Calculated properties

GGA-PBEsol run on TiRu5Al4 (space group P4/mmm), (110) surface, 6.4 Å film finished: work function = 4.76 eV
HISS run on PbN3Br(010) slab (space group Pnma), 6.3 Å film finished: ionization energy = 6.75 eV
GGA-PBEsol run on V7Ru (space group Im-3m), neutral vacant vanadium site (Va(V)) (next to 2 Ru and 6 V), 32-atom cell finished: density of states N(E) averaged over approximately E_F ± 0.4 eV = 1.254 states/eV per atom
HISS run on AuSn5P4(110) slab (space group I4/mmm), 11.1 Å film (remark: doubtful: it includes the strain energy of another functional's geometry) finished: specific surface energy = 0.40 J/m^2
vdW-DF2 run on RuS (space group P4/nmm), sheet, 2 layers finished: energy of cleavage = 0.33 J/m^2
HSE run on CaYPd5Si2 (space group P4/mmm), neutral Si vacancy, 36-atom cell finished: density of states N(E) averaged over approximately E_F ± 0.4 eV = 0.361 states/eV per atom
vdW-DF2 run on Ba2CN2I2 (space group C2/m), (010) surface, 9.5 Å film (remark: doubtful: it includes the strain energy of another functional's geometry) finished: specific surface energy = 0.33 J/m^2
r²SCAN run on Zn7S4Se3 (space group Cm), neutral S interstitial, 28-atom cell finished: calculated largest spacing between adjacent energy levels near the Fermi level = 2.153 eV, calculated energy separation between the highest filled and lowest empty states = 2.153 eV